First-principles data

tetragonal Rb2ClF (P4/mmm) by DFT-PBE (remark: doubtful: the cell and its end members may not have kept one structure) -> excess enthalpy over a mechanical mixture of Fm-3m RbCl and Fm-3m RbF 85.85 meV atom⁻¹